First-principles data

- O3PbSe (R3m): r2SCAN+rVV10 total magnetic moment per atom 0.00 μB per atom
- MgNa2O24Sc4Si8 (C2/m): r2SCAN bulk modulus K 81 GPa